Task: estimate the r2SCAN result for elemental silicon-III (600 K) (remark: metallic, and in good metals electrons carry most of the heat; the lattice part leaves out scattering by electrons, so may be too high).
Answer: phononic part of the thermal conductivity 16 W m⁻¹ K⁻¹, lattice thermal conductivity including grain-boundary scattering (100 nm grains) 8.6 W m⁻¹ K⁻¹, thermal diffusivity of the lattice 7.3 mm²/s and Wigner coherence term as a percentage of total κL 2